First-principles data

[LDA] Ga2Se2Te (R-3m, rhombohedral): incompressibility = 43 GPa